First-principles data

With DFT (r2SCAN), we obtain for a Be-for-Ge substitution (BeGe) in chalcopyrite MgGeP2 (on 1 of 8 sublattice sites) a lattice constant a of 5.727 Å, a mean distance from the doped site to its 4 nearest neighbours of 2.185 Å and a change in volume per atom of -1.427 %.
With SCAN+rVV10, we obtain for Cu substituting for Mg in MgCdZn2Se4 in I-42m (1 in 5) a computed widest gap near the Fermi level of 1.359 eV and a computed gap between filled and empty levels of 0.000 eV.
Calculations on the (11-20) surface of Ga2MoTa3C2 in P3m1 (d_slab = 7.7 Å) with r2SCAN+SOC yield a surface energy of 2.63 J/m2.
Calculations on Ag2SnFCl5 in I4mm with DFT (r2SCAN) (remark: doubtful: it relaxed to a cell whose proportions differ from the given one's by over 8%) yield a formation energy of -1.01 eV/atom.
With DFT (r2SCAN), we obtain for a Ga-for-Al substitution (GaAl) in α-Al3Y (on 1 of 18 sublattice sites) a density of states within about 0.4 eV of the Fermi level of 0.301 states/eV per atom.
With PET-OMat-S (machine-learned potential), we obtain for MoTi5C6 in C2/m a bulk modulus of 265 GPa.
Calculations on a neutral Pd vacancy defect (VPd) (11-fold site) in ZnPd5Nb in P4/mmm (28-atom host supercell) with DFT-PBEsol yield a density of states within about 0.4 eV of the Fermi level of 0.271 states/eV per atom.
With DFT-PBEsol, we obtain for a neutral Pt vacancy (next to 1 Ca, 4 Pt, 3 Sn and 3 Y) in CaYPt4Sn2 in P-6m2 (32-atom cell) a density of states within about 0.4 eV of the Fermi level of 0.501 states/eV per atom.